Computed values

orthorhombic CdZn2Te3 (No. 20) by HSE06 => calculated width of the largest electronic gap close to E_F 1.932 eV, calculated gap between the highest occupied and lowest unoccupied levels 1.932 eV
tetragonal MnCo5Ga2(100) surface (No. 139), thickness t = 4.0 Å by PBEsol => surface energy σ 1.98 J/m^2